Q: What does rev-vdW-DF2 give for the band of the skeletal bend at CH bonded to two C and Hf (mixed with the bend of CH bonded to two C and Hf; skeletal bend at Hf bonded to five C, two N and O; the higher in wavenumber of 2 such; 2 modes per cell) at the reacting site after the step O-H* + HfCp(NMe2)3 → O-Hf(C5H5)(NMe2)2* + HNMe2 on OH-terminated α-cristobalite SiO2(101) with 4.9 single Si-OH groups per nm² (simulation cell of 1.6 nm²) (remark: not checked against measurements; the product may have lower forms)?
A: The infrared intensity per cell for polarization perpendicular to the surface is 0.2 km/mol.

Q: What does PBEsol give for the band of the symmetric Si-H stretch of SiH3 bonded to Ge (2 modes per cell) at the reacting site after the step Si2H6(g) → SiH3* + SiH3* (at the two atoms of one dimer (bare Ge and bare Ge)) on otherwise hydrogen-saturated 2×1 silicon (001) surface (simulation cell of 2.4 nm²) (remark: not checked against measurements; the product may have lower forms)?
A: The infrared intensity per cell for polarization perpendicular to the surface is 35 km/mol.